r2SCAN+rVV10 gives the (100) surface of Rb5GeP3 (Pnma) (ending in Rb over Rb) (remark: The ionisation energy lies outside the usual range, so it may be wrong) a surface energy of 0.35 J/m².
r2SCAN predicts that the Au2BaO4(101) surface (I41/a, no. 88) (top layer half a plane of Au, then Ba) has a surface energy of 1.16 J/m².
r2SCAN predicts that the CdBeSi2As4(100) surface (I-4, no. 82) (top layer 2 As, then BeCdSi2) has a surface energy of 0.70 J/m².
r2SCAN predicts that the CoGdSi(103) surface (P4/nmm, no. 129) (top layer Gd0.5Si0.5 (out of CoGdSi), then 0.5 Co (out of CoGdSi), GdCo0.5Si (out of CoGdSi), Gd0.5CoSi0.5 (out of CoGdSi) and CoGdSi) has a surface energy of 1.35 J/m².
r2SCAN predicts that the (20-1) surface of Y2IrSi2 (C2/m) (ending in Y over YSi) has a surface energy of 1.09 J/m².
r2SCAN gives the Ir2BaSi9(010) surface (C2/c, no. 15) (top layer half a plane of Si, then Ba) a surface energy of 1.22 J/m².
r2SCAN predicts that the PdNiSi2(10-1) surface (P21/m, no. 11) (top layer NiPd, then Si) has a surface energy of 1.63 J/m².
r2SCAN gives the Ta2MgN4(100) surface (Cmcm, no. 63) (top layer 0.5 N (out of Ta2MgN4), then MgTa2N3.5 (out of Ta2MgN4) and Ta2MgN4) a surface energy of 2.16 J/m².
r2SCAN+rVV10 gives the (111) surface of Cs2GeCl6 (Fm-3m) (ending in Cs over 3 Cl) a surface energy of 0.17 J/m².
r2SCAN gives the (010) surface of Ta3O6N (Cm) (ending in Ta3O6N over Ta3O6N) a surface energy of 1.09 J/m².
r2SCAN predicts that the (101) surface of Ce3Ga4Cl (I4/mcm) (ending in half a plane of Cl over Ga) has a surface energy of 1.08 J/m².
r2SCAN gives the zinc tungstate(001) surface (P21/c, no. 14) (top layer O, then O and ZnW) a surface energy of 0.85 J/m².